DFT results

crystal & symmetry & case & theory & remark & result \\
\hline
4H-carborundum & - & H_i–Ga_Si pair, 4H polytype, charge -1, spin 1/2, on the quasi-cubic site of Si, about Cs symmetry, nucleus: Ga with 4 C at 1.99 to 2.01 Å, part of the defect, 2.42 Å from the atom with the most spin & PBEsol on HSE06 geometries & this charge is never the stable one & ⁶⁹Ga quadrupole coupling constant -3.52 MHz; atomic spin population (Voronoi partitioning) 0.010 electrons \\
wurtzite GaN & P63mc & Sc on Ga's site next to a vacancy of N, charge -1, spin 1, about Cs symmetry, nucleus: Ga with 4 N at 1.94 to 1.95 Å, 5.08 Å from the atom with the most spin & DD-PBE0 on HSE06 geometries & the ground state is unsure; the sign means little, as η is near 1 & ⁶⁹Ga quadrupole coupling constant -1.87 MHz \\
β-gallium sesquioxide & - & Sr_Ga, charge +1, spin 1, on the Ga site with 6 O at a mean 2.00 Å, about Cs symmetry, nucleus: Ga with 4 O at 1.82 to 1.87 Å, 2.9 Å from the atom with the most spin, mean of 2 alike & PBEsol on HSE06 geometries & a lower, rearranged state exists & ⁶⁹Ga quadrupole coupling constant 12.6 MHz; atomic spin population (Voronoi partitioning) -0.003 electrons \\
alpha-quartz silicon(IV) oxide & P3221 & Sn_Si–Ga_Si pair, charge 0, spin 1/2, about C1 symmetry, nucleus: Ga with 4 O at 1.75 to 1.98 Å, part of the defect, 1.98 Å from the atom with the most spin & DD-PBE0 on HSE06 geometries & - & ⁶⁹Ga quadrupole coupling constant 69.2 MHz; atomic spin population (Voronoi partitioning) -0.007 electrons \\